compound  space group  functional  result
Ga1 Ir1 O5 Sr1  C2/c, No. 15  r2SCAN shifted to the HSE06 gap  refractive index at 589 nm (at 8° from c) 3.37; refractive index at 589 nm (along b) 2.60; refractive index at 589 nm (nearly perpendicular to the bc plane) 2.71
Cl3 I4 Ta3 Te1  P3m1, No. 156  r2SCAN+rVV10 shifted to the HSE06 gap  refractive index at 589 nm (across c) 2.53; refractive index at 589 nm (along c) 2.69
Cu2 O12 S3  R-3, No. 148  r2SCAN shifted to the HSE06 gap  refractive index at 589 nm (across c) 3.09; refractive index at 589 nm (along c) 2.16
Cl8 Hg1 Mn4  C2/m, No. 12  r2SCAN+U shifted to the HSE06 gap  refractive index at 589 nm (at 5° from c) 1.92; refractive index at 589 nm (nearly perpendicular to the bc plane) 1.93; refractive index at 589 nm (along b) 2.00
germylpotassium  Pnma, No. 62  r2SCAN shifted to the HSE06 gap  refractive index at 589 nm (along a) 1.99; refractive index at 589 nm (along b) 2.02; refractive index at 589 nm (along c) 2.00
K3 O6 Pa1 Sr2  C2/m, No. 12  r2SCAN shifted to the HSE06 gap  refractive index at 589 nm (perpendicular to the ab plane) 1.75; refractive index at 589 nm (along b) 1.79; refractive index at 589 nm (along a) 1.80
Ba2 O18 Ru7  P-1, No. 2  r2SCAN shifted to the HSE06 gap  refractive index at 589 nm (nearly perpendicular to the bc plane) 3.05; refractive index at 589 nm (at 3° from b) 3.76; refractive index at 589 nm (nearly perpendicular to the ab plane) 4.17
Cl12 Mn5 Pb1  C2/m, No. 12  r2SCAN+U+rVV10 shifted to the HSE06 gap  refractive index at 589 nm (perpendicular to the ab plane) 1.86; refractive index at 589 nm (along b) 1.92; refractive index at 589 nm (along a) 1.92
K2 O2 Pt1  Immm, No. 71  r2SCAN shifted to the HSE06 gap  refractive index at 589 nm (along a) 2.17; refractive index at 589 nm (along b) 1.99; refractive index at 589 nm (along c) 1.93
Ag1 O4 Rb1 S1  P31c, No. 159  r2SCAN shifted to the HSE06 gap  refractive index at 589 nm (across c) 1.62; refractive index at 589 nm (along c) 1.61
Na4Pa3NpN8  R-3m  r2SCAN shifted to the HSE06 gap  refractive index at 589 nm (across c) 2.73; refractive index at 589 nm (along c) 2.23
C14H14Br2NbO4  C2/c, No. 15  r2SCAN+rVV10 shifted to the HSE06 gap  refractive index at 589 nm (along b) 1.93; refractive index at 589 nm (at 12° from a) 1.99; refractive index at 589 nm (at 30° from c) 2.10
CuSiF6·4H2O  P21/c, No. 14  r2SCAN+rVV10 shifted to the HSE06 gap  refractive index at 589 nm (at 41° from a) 1.39; refractive index at 589 nm (along b) 1.44; refractive index at 589 nm (at 25° from c) 1.45
ordered K0.5Na0.5S  P-62m, No. 189  r2SCAN+rVV10 shifted to the HSE06 gap  refractive index at 589 nm (across c) 1.76; refractive index at 589 nm (along c) 2.09
O6 Rb2 Sr2 Te1  C2/m, No. 12  r2SCAN shifted to the HSE06 gap  refractive index at 589 nm (nearly perpendicular to the ab plane) 1.70; refractive index at 589 nm (at 7° from a) 1.73; refractive index at 589 nm (along b) 1.73
KAgFeCl5  C2/c  r2SCAN+U+rVV10 shifted to the HSE06 gap  refractive index at 589 nm (along c) 1.67; refractive index at 589 nm (perpendicular to the bc plane) 1.92; refractive index at 589 nm (nearly perpendicular to the ac plane) 2.11
Ba2 O5 Te2  Pm, No. 6  r2SCAN shifted to the HSE06 gap  refractive index at 589 nm (along c) 2.01; refractive index at 589 nm (perpendicular to the bc plane) 2.11; refractive index at 589 nm (along b) 2.13
F6 K1 Sc1 Sn1  P3, No. 143  r2SCAN shifted to the HSE06 gap  refractive index at 589 nm (across c) 1.65; refractive index at 589 nm (along c) 1.58
Cr1 Mg3 N3  Cmcm, No. 63  r2SCAN shifted to the HSE06 gap  refractive index at 589 nm (along a) 2.59; refractive index at 589 nm (along b) 2.76; refractive index at 589 nm (along c) 5.79
LiCa2C3H  P4/mbm, No. 127  r2SCAN shifted to the HSE06 gap  refractive index at 589 nm (across c) 2.99; refractive index at 589 nm (along c) 2.49
Br4 Co1 Cs1  I4122, No. 98  r2SCAN+U+rVV10 shifted to the HSE06 gap  refractive index at 589 nm (across c) 1.99; refractive index at 589 nm (along c) 2.21
SbP4O12  C2/c  r2SCAN shifted to the HSE06 gap  refractive index at 589 nm (nearly perpendicular to the ac plane) 1.79; refractive index at 589 nm (at 6° from c) 1.82; refractive index at 589 nm (nearly perpendicular to the bc plane) 1.86
Cl1 I2 Pb1 Tl1  Cmcm, No. 63  r2SCAN+rVV10 shifted to the HSE06 gap  refractive index at 589 nm (along a) 2.66; refractive index at 589 nm (along b) 2.59; refractive index at 589 nm (along c) 2.40
Ag1 Te3 Tl1  C2/c, No. 15  r2SCAN+rVV10 shifted to the HSE06 gap  refractive index at 589 nm (at 44° from c) 4.51; refractive index at 589 nm (at 32° from a) 3.75; refractive index at 589 nm (along b) 5.18